When the Ga_Li defect in lithium aluminide (#141) (under -0.75% of biaxial strain in the (001) plane, 1 in 16) is calculated with DFT (LDA) (remark: doubtful: it includes the strain energy of another functional's geometry), the energy of substitution is 0.74 eV.
When the Ti_Sc defect in YScInN₃ (#107) (1 in 5) is calculated with DFT-PBE, the energy of substitution is 1.05 eV.